Simulation summary

We ran DFT-LDA on Sr2ZrTiO6 (Amm2) (initial space group Cm) (remark: doubtful: it includes the strain energy of another functional's geometry) and found that its formation energy is -3.59 eV/atom.
We ran rev-vdW-DF2 on Bi2O2Te (R3m) and found that its formation energy is -0.75 eV/atom.
We ran PBE+D3 on Ga7AlSb8 (P-4m2) (remark: doubtful: it includes the strain energy of another functional's geometry) and found that its formation energy is -0.17 eV/atom.
We ran r²SCAN on a free-standing 2D crystal of ZrPtSe2Te2 and found that its formation energy is -0.78 eV/atom.
We ran GGA-PBEsol on FeCo2Ni (P4/mmm) and found that its formation energy is -0.02 eV/atom.
When MnSb2FeO6 (C2/c) is calculated with PBE+U, the formation energy is -1.71 eV/atom.
We ran PBE+D3(BJ) on Al2SeTe2 (R-3m) and found that its formation energy is -0.43 eV/atom.
When Ga4P3As (Amm2) is calculated with r2SCAN+D4, the formation energy is -0.50 eV/atom.
We ran GGA-PBE on RuNiCu (P3m1) and found that its formation energy is 0.16 eV/atom.
We ran MACE-MPA-0 (machine-learned potential) on YAlSi2O7 (C2) and found that its formation energy is -3.19 eV/atom.
When Sr2LaNbO6 (Amm2) is calculated with DFT-LDA, the formation energy is -3.21 eV/atom.
We ran DFT-LDA on CaCdLi10 (P6/mmm) and found that its formation energy is 0.06 eV/atom.
When AgSbOS (P3m1) is calculated with PBE+D3(BJ) (remark: doubtful: it includes the strain energy of another functional's geometry), the formation energy is -0.19 eV/atom.
When HfZr4Se10 (R-3m) is calculated with MACE-MPA-0 (machine-learned potential), the formation energy is -1.11 eV/atom.
When BaSrPb2O6 (P4/mmm) is calculated with GGA-PBE (remark: doubtful: it includes the strain energy of another functional's geometry), the formation energy is -1.62 eV/atom.
We ran PET-OMat-S (machine-learned potential) on Ta3AlC2 (P63/mmc) and found that its formation energy is -0.60 eV/atom.
We ran r²SCAN on Ga2SeS (P-6m2) (remark: doubtful: it includes the strain energy of another functional's geometry) and found that its formation energy is -0.73 eV/atom.
We ran SevenNet-0 (machine-learned potential) on LuScO3 (P2/m) and found that its formation energy is -3.55 eV/atom.
When GaAl3O6 (R-3) is calculated with GGA-PBE, the formation energy is -2.68 eV/atom.
When Pt2LiIn (P4/mmm) is calculated with MACE-MPA-0 (machine-learned potential), the formation energy is -0.61 eV/atom.
When SnReTe4 (P3m1) is calculated with rev-vdW-DF2, the formation energy is 0.16 eV/atom.
When TiAgIr2 (P4/mmm) is calculated with GGA-PBEsol, the formation energy is -0.31 eV/atom.
We ran PET-MAD-S 1.6 (machine-learned potential) on NbHfGa6 (C2/m) and found that its formation energy is -0.38 eV/atom.
We ran GGA-PBE on Co2AgAl (Fm-3m) and found that its formation energy is 0.10 eV/atom.